Calculated properties

LAK predicts that an O vacancy in a stack of amorphous HfO2 between W(110) electrodes with 6.2 more O per nm² (5.7 Å from the electrode's outer plane at interface 1, in the amorphous HfO2, at a site bonded to 4 Hf, 8.8×10¹³ per cm²) (remark: one site in one model; includes another atom's leaving its site; the charge is unsure) has a charge state of the defect when the electrode sets the Fermi level of 2 e.
HSE gives an O-site vacancy in a stack of orthorhombic Hf<sub>0.5</sub>Zr<sub>0.5</sub>O<sub>2</sub> between two TiN(111) contacts with O added at an areal density of 5.6 nm⁻² (o-Hf<sub>0.5</sub>Zr<sub>0.5</sub>O<sub>2</sub>, interface 1, distance to outer electrode plane 7.1 Å, first shell 2 Hf + 1 Zr, 6.3×10¹³/cm²) (remark: one site in one model; another charge is nearly as low; includes a false magnetism of the electrode) a charge state of the defect when the electrode sets the Fermi level of 0.00 e, a number of electrons transferred from the defect to the electrode (Bader) of -0.01 and a shortest interatomic distance across the vacancy (Hf–Zr) of 3.21 angstrom.
HSE gives Al_Si in the Mo(110)/a-SiO<sub>2</sub>/Mo(110) stack with 1.8 excess O per nm² (interface 1, a-SiO<sub>2</sub> side, 6.6 Å from the electrode's surface plane, site bonded to 4 O, 8.9×10¹³ /cm²) (remark: one site in one model) a charge state of the defect when the electrode sets the Fermi level of -1 e, a number of electrons transferred from the defect to the electrode (Bader) of -0.37, a nearest-neighbor distance of the Al atom, to O of 1.74 angstrom and a Bader charge on Al of 2.60 e.
r²SCAN gives N on O's site in a stack of monoclinic HfO<sub>2</sub>(010) between TiN(001) electrodes (in m-HfO<sub>2</sub>, 7.0 Å from the outermost atomic plane of the electrode at interface 1, coordinated by 3 Hf, 9.4×10¹³ cm⁻²) (remark: one site in one model) a charge state of the defect when the electrode sets the Fermi level of -1 e, a number of electrons transferred from the defect to the electrode (Bader) of -0.51, a Bader charge on N of -1.75 e and a nearest-neighbor distance of the N atom, to Hf of 2.08 angstrom.
HSE gives an O vacancy in an Mo(110)/monoclinic HfO<sub>2</sub>(010)/Mo(110) stack with 5.6 more O per nm² (in m-HfO<sub>2</sub>, 6.9 Å from the outermost atomic plane of the electrode at interface 2, coordinated by 4 Hf, 9.4×10¹³ cm⁻²) (remark: one site in one model) a charge state of the defect when the electrode sets the Fermi level of 0.00 e, a number of electrons transferred from the defect to the electrode (Bader) of 0.01 and a minimum Hf-Hf distance across the vacant site of 3.37 angstrom.
HSE gives V_O in a monoclinic-ZrO<sub>2</sub>(010) stack between TiN(001) electrodes (in m-ZrO<sub>2</sub>, 9.8 Å from the outermost atomic plane of the electrode at interface 1, coordinated by 3 Zr, 9.2×10¹³ cm⁻²) (remark: one site in one model) a charge state of the defect when the electrode sets the Fermi level of 0.00 e, a number of electrons transferred from the defect to the electrode (Bader) of 0.00 and a minimum Zr-Zr distance across the vacant site of 3.34 angstrom.
HSE predicts that interstitial O in a stack of amorphous Al2O3 between Mo(110) electrodes (8.8 Å from the electrode's outer plane at interface 1, in the amorphous Al2O3, 8.9×10¹³ per cm²) (remark: one site in one model; includes another atom's leaving its site) has a charge state of the defect when the electrode sets the Fermi level of -2 e, a number of electrons transferred from the defect to the electrode (Bader) of -0.75, a nearest-neighbor distance of the O atom, to Al of 1.73 angstrom and a Bader charge on O of -1.72 e.